compound, symmetry, functional, result
cubic YHO, F-43m, "r2SCAN+U ΔSCF, scaled to measurement", estimated lowest 4f→5d absorption energy of Ce³⁺ 2.48 eV
CuRuO2 (11-23), R-3m, DFT-LDA, E_vac − E_F 5.12 eV